## free-standing (001) slab of nonpolar orthorhombic (Pbcn) Hf0.5Zr0.5O2 with 6 cation layers, hkl relative to a 5.0 Å × 5.7 Å × 5.2 Å cell, alternating Hf and Zr cation planes, unpassivated
r²SCAN+rVV10 results
remark: not checked against measurements
surface stress σs parallel to the 4.95 Å side of the cell (+ tensile, − compressive): 1.17 N/m
surface stress τ transverse to the 4.95 Å unit-cell edge (τ > 0 tensile): -1.58 N/m
surface shear stress magnitude along the 4.95 Å cell vector: 0.01 N/m